Calculations on the reaction N2O* → N2* + O* on Ru(0001) precovered with 2.9 PF3 per nm² (1.02 nm² cell) with harmonic transition-state theory on optB88-vdW//rev-vdW-DF2 (remark: the same calculation in rev-vdW-DF2 missed its lab check on clean surfaces' barriers) yield a log10 of the rate constant of the forward reaction in s⁻¹ at 200 °C of 11.6, a log10 of the rate constant of the forward reaction in s⁻¹ at 300 °C of 11.8, a log10 of the rate constant of the forward reaction in s⁻¹ at 400 °C of 12.0, a log10 kb (s⁻¹ per site, unit coverages) at 300 °C of -15.2 and a log10 of the reactive sticking coefficient at 300 °C, neglecting site blocking by the layer of 0.0.

Calculations on the reaction MoO2(acac)2* → MoO2(CH3C(O)CHC(CH2)O)(acac)* + H* on Mo(321) precovered with 5.4 CH3 per nm² (1.67 nm² cell, acac: acetylacetonate) with harmonic transition-state theory on rev-vdW-DF2 (remark: this method missed its lab check on clean surfaces' barriers; the layer rearranges into a higher form than its reference, and a lower one may exist; a stray imaginary mode, so a lower structure may lie near; the search may have missed a lower arrangement of the layer; may be too fast, as any rise to the separated fragments isn't counted) yield a log10 of the rate constant of the forward reaction in s⁻¹ at 200 °C of 8.6, a log10 of the rate constant of the forward reaction in s⁻¹ at 300 °C of 9.5 and a log10 of the rate constant of the forward reaction in s⁻¹ at 400 °C of 10.2.

Calculations on the reaction IrCp(CO)2* → IrCp(CO)* + CO* on Ir(111) precovered with 7.4 O per nm² (surface cell area 1.61 nm²) with harmonic transition-state theory on optB88-vdW//rev-vdW-DF2 (remark: the same calculation in rev-vdW-DF2 missed its lab check on clean surfaces' barriers; may be too fast, as any rise to the separated fragments isn't counted) yield a log10 of the rate constant of the forward reaction in s⁻¹ at 200 °C of 11.7, a log10 of the rate constant of the forward reaction in s⁻¹ at 300 °C of 11.8, a log10 of the rate constant of the forward reaction in s⁻¹ at 400 °C of 11.9 and a log10 of the reactive sticking coefficient at 300 °C, neglecting site blocking by the layer of 0.0.

With harmonic transition-state theory on r²SCAN+rVV10//rev-vdW-DF2, we obtain for the reaction RhCl3* → RhCl2* + Cl* on Rh(111) precovered with 9.9 Si per nm² (1.01 nm² cell) (remark: the same calculation in rev-vdW-DF2 missed its lab check on clean surfaces' barriers; a bond is so stretched that an adsorbate may be little more than its pieces; it may split as it lands; the slab's lower magnetic state isn't used; may be too fast, as any rise to the separated fragments isn't counted) a log10 of the rate constant of the forward reaction in s⁻¹ at 200 °C of 9.4, a log10 of the rate constant of the forward reaction in s⁻¹ at 300 °C of 9.9 and a log10 of the rate constant of the forward reaction in s⁻¹ at 400 °C of 10.3.